With r²SCAN+SOC, we obtain for Hf$_{2}$NbAl (space group Cmcm) an average DOS within approximately ±0.2 eV of the Fermi level of 0.756 states/eV per atom.

With rVV10, we obtain for a sheet of Eu3Bi2S4F4 (space group I4/mmm) (1 layer) (remark: doubtful) an average DOS within approximately ±0.2 eV of the Fermi level of 2.182 states/eV per atom.

With HISS+SOC, we obtain for the (110) surface of La2InGa (space group P4/mmm) (8.0 Å film) an average DOS within approximately ±0.2 eV of the Fermi level of 0.889 states/eV per atom.

With DFT (LDA), we obtain for the Zr$_{2}$Ga (10$\bar{1}$0) surface (space group P6$_{3}$/mmc) (film thickness 12.5 Å) an average DOS within approximately ±0.2 eV of the Fermi level of 1.214 states/eV per atom.